Simulation summary

CaLaPt4Sn2 (P-6m2, No. 187) was studied in DFT (r2SCAN), where its bulk modulus equals 96 GPa.

Within DFT (r2SCAN), Ga6HfSc2 (P6/mmm, No. 191) is found to have a mean Bader charge (Sc) of 1.40 e, a mean Bader charge (Hf) of 1.29 e and a mean Bader charge (Ga) of -0.68 e.

Within DFT (r2SCAN), EuO8ThV2 (I-4m2, No. 119) is found to have a site moments (Eu) of 6.46 μB.

Within DFT (r2SCAN), Ag3MgSr4 (Pmm2, No. 25) (remark: metallic, and in good metals electrons carry most of the heat) is found to have a bulk over shear modulus of 2.19, a longitudinal sound speed of 3.14 km/s, a transverse sound speed of 1.67 km/s, a mean sound speed of 1.87 km/s, a Debye temperature of 172 K and a minimum lattice thermal conductivity of 0.35 W/(m K).

Mg2GaO2(BO3) (Pbam) was studied in DFT (r2SCAN), where its bulk modulus equals 174 GPa.

Ba2BiO6Yb (R-3, No. 148) was studied in DFT (r2SCAN), where its electrons per atom (filled shells, Bi 6s) equals 1.0, its band centre from the valence band top (filled shells, Bi 6s) equals -8.87 eV, its electrons per atom (filled shells, Bi 6p) equals 1.1, its band centre from the valence band top (filled shells, Bi 6p) equals -4.27 eV, its electrons per atom (filled shells, O 2p) equals 5.1 and its band centre from the valence band top (filled shells, O 2p) equals -2.05 eV.

Within DFT (r2SCAN), Ta3Mn4Ga (P4/mmm) is found to have a formation energy of -0.11 eV/atom.

BiNi2Sr5 (I4/mcm, No. 140) was studied in DFT (r2SCAN), where its field gradient Vzz (Ni) equals 1.95 ×10²¹ V/m², its field gradient's asymmetry (Ni) equals 0.62, its quadrupole coupling size (Ni) equals 7.62 MHz, its highest NQR line (Ni) equals 4.05 MHz, its field gradient Vzz (Bi) equals 9.30 ×10²¹ V/m² and its field gradient's asymmetry (Bi) equals 0.00.